Calculated properties

Crystal, Space group, System, Method, Maximum first-shell bond length around silicon [Å], Strain averaged over the two transverse directions [%]
TiMoGe2Si2, Amm2, +1% uniaxial strain along [001], DFT-r2SCAN, 2.744, -0.225